With r²SCAN with HSE06 band edges, we obtain for Sm on Na's site in Na2CuH3 in Cmce (site 8f at 0 0.05 0.15) (remark: 4f levels left out) a (2+/+) thermodynamic transition level above the valence band edge of 1.79 eV, a (2+/+) thermodynamic transition level below the conduction band edge of 1.86 eV, a (+/0) thermodynamic transition level above the valence band edge of 2.58 eV, a (+/0) thermodynamic transition level below the conduction band edge of 1.07 eV, a (0/−) thermodynamic transition level above the valence band edge of 3.17 eV and a (0/−) thermodynamic transition level below the conduction band edge of 0.48 eV. Calculations on a missing sulfur atom (v_S) in BiIn3S4 in Cc (Wyck. 4a, frac. coords. 0.37 0.22 0.07) with r²SCAN+rVV10 with HSE06 band edges (remark: further charges may be stable) yield a (2+/0) thermodynamic transition level above the valence band edge of 0.89 eV and a (2+/0) thermodynamic transition level below the conduction band edge of 0.31 eV. With DD-RSH-CAM, we obtain for P vacancy in Ga7AlP8 in F-43m (site 16e at 0.88 0.88 0.88) (remark: further charges may be stable) a (−/3−) thermodynamic transition level above the valence band edge of 2.05 eV and a (−/3−) thermodynamic transition level below the conduction band edge of 0.28 eV. Calculations on a nitrogen dopant on an oxygen site (N_O) in Mg2CdZnO4 in I-42m with DD-RSH-CAM yield a (+/0) thermodynamic transition level above the valence band edge of 1.80 eV, a (+/0) thermodynamic transition level below the conduction band edge of 2.76 eV, a (0/−) thermodynamic transition level above the valence band edge of 3.46 eV and a (0/−) thermodynamic transition level below the conduction band edge of 1.10 eV. Calculations on a selenium-on-germanium antisite defect (Se_Ge) in Cu2GeSe3 in Cc with r²SCAN with HSE06 band edges (remark: further charges may be stable) yield a (0/−) thermodynamic transition level above the valence band edge of 0.14 eV, a (0/−) thermodynamic transition level below the conduction band edge of 0.32 eV, a (−/2−) thermodynamic transition level above the valence band edge of 0.41 eV and a (−/2−) thermodynamic transition level below the conduction band edge of 0.04 eV. Calculations on Se vacancy in BaAgScSe3 in P21/m (site 2e at 0.73 0.25 0.95) with r²SCAN+rVV10 with HSE06 band edges (remark: further charges may be stable) yield a (2+/0) thermodynamic transition level above the valence band edge of 0.26 eV and a (2+/0) thermodynamic transition level below the conduction band edge of 1.15 eV. With r²SCAN with HSE06 band edges, we obtain for a missing silicon atom (v_Si) in Ca2GeSiN4 in I-4 a (4+/3+) thermodynamic transition level above the valence band edge of 0.74 eV, a (4+/3+) thermodynamic transition level below the conduction band edge of 4.27 eV, a (3+/2+) thermodynamic transition level above the valence band edge of 0.96 eV, a (3+/2+) thermodynamic transition level below the conduction band edge of 4.05 eV, a (2+/+) thermodynamic transition level above the valence band edge of 1.95 eV and a (2+/+) thermodynamic transition level below the conduction band edge of 3.06 eV. With r²SCAN with HSE06 band edges, we obtain for interstitial H in LuBiO3 in C2/c a (+/−) thermodynamic transition level above the valence band edge of 3.09 eV and a (+/−) thermodynamic transition level below the conduction band edge of 1.01 eV.